DFT results

[PBEsol] Ag2BrF3Pd in #38: enthalpy of formation = -0.82 eV/atom
[HSE06] Ag3Ta2 in #139 (remark: doubtful: it includes the strain energy of another functional's geometry): enthalpy of formation = 0.38 eV/atom
[PBEsol] Au2BInS4 in #82: enthalpy of formation = -0.23 eV/atom
[OFR2] Al7Cu2Ni5 in #65 (remark: doubtful: it includes the strain energy of another functional's geometry): enthalpy of formation = -0.55 eV/atom